Simulation summary

HSE06@PBE gives a (11-20) film of GaAlN2 (about 8 Å thick, with In for the outermost Ga) a calculated VBM–CBM gap of 2.33 eV.
PET-OMat-S (machine-learned potential) gives a Ca atom occupying an Y lattice site in yttrium dicarbide (YC2) (Immm) (under +1% of biaxial strain in the (100) plane, 1 in 8) a substitutional energy of 0.72 eV.